Simulation summary

Within LDA, Mo2S3Te (P3m1) (+0.5% uniaxial strain along [11-20]) is found to have a calculated band gap Eg of 0.15 eV.
Within optB86b-vdW, fluorite-type PtSn2 is found to have a calculated band gap Eg of 0.00 eV.
LuIn2Ga (P4/mmm) (+1.6% uniaxial strain along [100]) was studied in r²SCAN, where its calculated band gap Eg equals 0.00 eV.
K3Na3Cu6As4 (Cm, No. 8) ((001) biaxial strain, ε = -0.75%) was studied in PBE+D3, where its calculated band gap Eg equals 0.69 eV.
Within r²SCAN, Nb4W3Mo (Pm, No. 6) ((001) biaxial strain, ε = -4.5%) is found to have a calculated band gap Eg of 0.00 eV.
Sn3Ge3N8 (P-6, No. 174) ((0001) biaxial strain, ε = +3%) was studied in GGA-PBEsol (remark: doubtful: the gap is so narrow that the bands may be crossed or inverted), where its calculated band gap Eg equals 0.07 eV.
Within WC, ScGaO3 (R32, No. 155) (lattice fixed to that of InGaO3) is found to have a calculated band gap Eg of 3.37 eV.
Within GLLB-SC, TlAlH4 (I4/mcm, No. 140) is found to have a calculated band gap Eg of 1.25 eV.
Pt2AlO4 (Fd-3m) was studied in HSE, where its calculated band gap Eg equals 0.00 eV.
Within HSEsol, AgBiO2 (P4mm, No. 99) is found to have a calculated band gap Eg of 0.99 eV.
rock-salt NaF (Fm-3m) (-2% uniaxial strain along [110]) was studied in PBE0@PBE, where its calculated band gap Eg equals 9.06 eV. Experiment gives unstrained NaF (Fm-3m) a band gap of 11.0 eV.
Within GGA-PBE, Fe2PtNi (Pmmm, No. 47) is found to have a calculated band gap Eg of 0.00 eV.
gamma-Zn3P2O8 (P21/c, No. 14) (uniaxial ε_[010] = +2%, ε⊥ = 0) was studied in GGA-PBEsol, where its calculated band gap Eg equals 3.58 eV.
A nanosheet of Re2Se3S (biaxial in-plane strain ε = -1.5%) was studied in GGA-PBE, where its calculated band gap Eg equals 1.35 eV.
Within HSE, CrMoO6 (Pm, No. 6) is found to have a calculated band gap Eg of 2.35 eV.
Within GW (G0W0 from PBEsol), NbS2Cl2 (C2/m, No. 12) (uniaxial ε_[001] = -3.6%, ε⊥ = 0) is found to have a calculated band gap Eg of 2.24 eV. When unstrained NbS2Cl2 (C2/m) is measured, the band gap is 1.89 eV (single crystal, 298 K, indirect, optical absorption).
Within RPBE, IrPtGeSi (P21/m, No. 11) is found to have a calculated band gap Eg of 0.00 eV.
Ga3P2N (Cc, No. 9) was studied in PBE0@PBE, where its calculated band gap Eg equals 2.61 eV.
LaYH6O6 (P-6, No. 174) was studied in GGA-PBE, where its calculated band gap Eg equals 3.93 eV.
Within HSE, Al2AsSb (P-4m2, No. 115) (ε_[110] = +2%, uniaxial) is found to have a calculated band gap Eg of 1.36 eV.
Mn6SnGeC2 (P4/mmm, No. 123) ((001) biaxial strain, ε∥ = -4.5%, ε⊥ = 0) was studied in GGA-PBE, where its calculated band gap Eg equals 0.00 eV.
Within GGA-PBE, ZnTe ((001) biaxial strain, ε = +1%) is found to have a calculated band gap Eg of 0.98 eV. Experimentally, unstrained ZnTe (cubic, F-43m) has a band gap of 2.25 eV (300 K).
Al2PSb (P3m1, No. 156) (lattice fixed to that of Al2AsSb) was studied in r²SCAN, where its calculated band gap Eg equals 0.56 eV.
Within r2SCAN+rVV10, MgI2 (R-3m, No. 166) ((0001) biaxial strain, ε∥ = +3%, ε⊥ = 0) is found to have a calculated band gap Eg of 3.66 eV.